| compound | space group | system | theory | remark | result |
|---|---|---|---|---|---|
| orthorhombic MoN | Pnma | P at a vacancy trap on the Mo sublattice, P neighboring 3 N, incl. Mo vacancy formation, μ_P from PH₃ with H₂ as product, μ_Mo from pure Mo | RPBE on rescaled r2SCAN geometries | not checked against measurements; the defect's cell may have distorted, which slightly raises its energy | energy of solution ΔE_sol (ZPE not included) 3.52 eV; heat of solution with the ZPE correction calculated in r2SCAN 3.36 eV |
| amorphous gallium-zinc oxide (5:1 Ga:Zn) | - | Ga atom (bonded to 4 O; 3.05 Å from the defect) at interstitial H (charge -1; as a hydroxyl; nearest metals Zn at 2.3 Å, Ga at 2.3 Å, Ga at 2.4 Å, Ga at 2.7 Å and Ga at 3.0 Å) | LAK on r2SCAN geometries | such values missed their lab check; a learned potential made the glass; metals trap two of the electrons; includes a lasting rearrangement of the glass | ⁷¹Ga quadrupolar coupling constant C_Q -18.0 MHz |
| monoclinic ZrO₂ | - | carbon on the oxygen site adjacent to chlorine on the oxygen site, charge 0, spin 1/2, on the O site with 4 Zr at a mean 2.21 Å and the O site with 3 Zr at a mean 2.09 Å, about C1 symmetry, nucleus: Zr with 5 O at 2.06 to 2.26 Å, 1 C at 2.31 Å and 1 Cl at 2.43 Å, 2.31 Å from the atom with the most spin | r2SCAN on HSE06 geometries | this charge is never the stable one; the isotropic part lacks core polarization; in a test radical the isotropic part was over 25% off the all-electron value | anisotropic component (A∥ − A_iso)/2 of the ⁹¹Zr hyperfine tensor -4.06 MHz |
| Ge–O bond scission in Ge(OH)₃-OGe(OH)₃, a molecular model of GeO₂, via acidic hydrolysis with H₃O⁺ in water | - | 1 extra explicit H2O, 1 M etchant, associative mechanism | ωB97M-V/SMD//B3LYP-D4 | this method missed its lab check; with so few waters the separated reactants lie too high, so the etchant seems too reactive | relative Gibbs energy of the pre-reactive complex (25 °C, separated reactants as zero) 16.7 kJ/mol; G(TS1) − G(separated reactants) for Ge–O formation at 25 °C 28.7 kJ/mol; Gibbs free energy at 25 °C of adduct intermediate Int1 referenced to the infinitely separated reactants 26.9 kJ/mol; free energy of the hydrogen-transfer transition state TS2 with respect to the isolated reactants at 25 °C 43.6 kJ/mol; Gibbs free energy change from the separated reactants to the second intermediate, an adduct, at 25 °C 35.1 kJ/mol; G_rel of the 3rd TS (Ge–O bond scission with H transfer, T = 25 °C, zero at isolated reactants) 50.5 kJ/mol |